DFT results

Ca2 Ga1 In1 N2 [P4mm, no. 99] was studied in AM05 (remark: doubtful), where its density of states within about 0.4 eV of the Fermi level equals 0.124 states/eV per atom.
Within r2SCAN, Ru3 Ta1 Ti2(010) [Cmmm, no. 65] (13.0 Å film) is found to have a mean distance to the nearest neighbour of 2.631 Å, a distance between the film's outermost nuclei of 11.15 Å and a shortest distance between two atoms of 2.543 Å.
An In(Al)^0 center (5-fold site) in Al2 In1 N6 Sc3 [Cm, no. 8] (36-atom cell, from the pure elements) was studied in PBEsol, where its formation energy equals 3.00 eV.
Hg substituting for Al in Rh2CuAl [P4/mmm] (1 in 8) was studied in r2SCAN, where its lattice constant a equals 4.202 Å, its lattice constant c equals 2.985 Å, its mean distance from the doped site to its 8 nearest neighbours equals 2.679 Å and its change in volume per atom equals 1.970 %.